Calculations on Ge₂SiP₄ in Pnma with r2SCAN+rVV10 yield a calculated density of 3.33 g/cc, an E_hull (compound itself excluded from the hull) of 23 meV per atom and a cohesive energy Ec of 3.94 eV per atom.